rev-vdW-DF2 predicts that the reaction Zr(N(CH3)2)2(Cp)* → Zr(N(CH3)2)2* + (Cp)* on Si-terminated ZrSi2(021) (axes c < a < b) (remark: the saddle has no imaginary mode on a rigid slab; the barrier may be far too high, as the path may not begin at the reactant's lowest pose; DFT didn't follow the whole path) has a d(Zr–C) at the transition state for the bond being cleaved of 3.22 angstrom, a net QTAIM charge on the adsorbate in the transition state of -0.43 e and a ΔE_ZPE‡ for the forward reaction of -0.09 eV.